Within DFT-r2SCAN, Y4CSe (space group P2/m) is found to have a D(EF) of 0.49 per eV per atom.

Within DFT-r2SCAN, CaNiCuGe2 (space group I-4m2) is found to have an interband ε2 at 3 eV of 13 and an interband ε2 at 5 eV of 8.0.

Within DFT-HSE06, C12H9Cl4NO (space group P-1) is found to have a calculated direct band gap of 4.47 eV and a calculated Eg^SOC of 4.47 eV.

ordered Ba0.5Sr0.5Sb (space group P-62m) was studied in DFT-HSE06, where its calculated band gap equals 0.62 eV.

Within DFT-r2SCAN, La2YMg3Ir2Pt (space group Amm2) is found to have a Re εr at 633 nm wavelength of -1.2 and an imaginary relative permittivity (2nk) at 633 nm of 18.

Within DFT-r2SCAN, Zr6Sn2Si (space group P-62m) is found to have a Re εr at 633 nm wavelength of -4.7 and an imaginary relative permittivity (2nk) at 633 nm of 19.

hexagonal lutetium oxide was studied in DFT-r2SCAN, where its E_form equals -3.78 eV atom⁻¹. In the lab, Lu2O3 (Ia-3) shows a formation enthalpy of -452.8 kcal/mol (298 K, combustion calorimetry).

CaPtGe2 (space group Cmcm) was studied in DFT-r2SCAN, where its ⟨q_Bader⟩(Ca) equals 1.41 e, its ⟨q_Bader⟩(Pt) equals -1.27 e and its ⟨q_Bader⟩(Ge) equals -0.07 e.